formula & case & functional & remark & result \\
\hline
a free-standing (001) film of 6 cation layers cut from polar orthorhombic (Pca21) ZrO2 & polar axis c, with 1 × (F⁻ added on the positive face and H⁺ added on the negative face) per 27 Å² cell & LDA on r²SCAN+rVV10 geometries & not checked against measurements; rough, as the bare film leaves this phase & ΔE per surface charge pair added by HF uptake, vs. the bare slab (negative if favorable) -2.432 eV \\
slab model of the orthorhombic Pca21 HfO2 (011) surface (free-standing, 8 cation layers) & polar axis c, with 1 × (3 O replaced by 2 N) on each face per 37 Å² cell & one-shot HSE06 on r²SCAN+rVV10 orbitals and geometries & not checked against measurements; includes the effect of the field from its faces' net charge; rough, as the bare film leaves this phase & reaction energy ΔE of the bare slab with NH3, giving off H2O, per 3 O removed and 2 N incorporated (ΔE < 0 favourable) 4.803 eV \\
slab model of the orthorhombic Pca21 Hf0.5Zr0.5O2 (001) surface (free-standing, 4 cation layers) & polar axis c, Hf and Zr in alternate planes, with 1 × (OH⁻ added on the positive face and H⁺ added on the negative face) per 26 Å² cell & PBEsol on r²SCAN+rVV10 geometries & not checked against measurements; rough, as the bare film leaves this phase & ΔE per surface charge pair added by H2O uptake, vs. the bare slab (negative if favorable) -0.909 eV \\